{"formula": "Mn3Si", "sg": "Pm-3m", "xc": "DFT-r2SCAN", "elastic shear modulus [GPa]": 101, "Young's modulus [GPa]": 245}
{"formula": "CrGdNiSi4Sm", "sg": "Pmmn", "xc": "DFT-r2SCAN", "elastic shear modulus [GPa]": 73, "Young's modulus [GPa]": 180}
{"formula": "Ge2MgMn3", "sg": "P4mm", "xc": "DFT-r2SCAN", "elastic shear modulus [GPa]": 42, "Young's modulus [GPa]": 103}
{"formula": "ZrNF", "sg": "F-43m", "xc": "DFT-r2SCAN", "elastic shear modulus [GPa]": 74, "Young's modulus [GPa]": 199}
{"formula": "Ca4Fe8MgO17", "sg": "C2", "xc": "r2SCAN+U", "elastic shear modulus [GPa]": 66, "Young's modulus [GPa]": 174}
{"formula": "O5V2", "sg": "Pnma", "xc": "r2SCAN+U+rVV10", "elastic shear modulus [GPa]": 36, "Young's modulus [GPa]": 89}
{"formula": "AlMgScSe4", "sg": "Imma", "xc": "DFT-r2SCAN", "elastic shear modulus [GPa]": 33, "Young's modulus [GPa]": 86}
{"formula": "Al2B4CoCr4", "sg": "Immm", "xc": "DFT-r2SCAN", "elastic shear modulus [GPa]": 192, "Young's modulus [GPa]": 455}